Simulation summary

Task: estimate the r2SCAN+DMFT at 600 K with no U on the anions, paramagnetic, from the conductivity under 0.5 eV result for NiCsO$_2$ (I-42d) (double counting: following, bands: r2scan, kelvin: 600, wavelength: 633) (remark: as a metal, which may be false).
Answer: plasma energy ħω_p from σ$_1$(ω) below 0.5 eV in dynamical mean-field theory 2.49 eV